Ba3Ag2Bi4 in C2/m, monoclinic by r²SCAN → theoretical bandgap energy 0.00 eV
RuCu4Ni in Amm2 by r²SCAN (remark: doubtful: it includes the strain energy of another functional's geometry) → formation enthalpy 0.15 eV atom⁻¹